Simulation summary

tetragonal BaAgGa6 [P4/mmm], Vac_Ag⁰, supercell of 32 atoms
functional: r2SCAN+D3(BJ)
remark: doubtful: the average over energy may be far from the value at the Fermi level itself, and can even change the other way
density of states within about 0.4 eV of the Fermi level: 0.285 states/eV per atom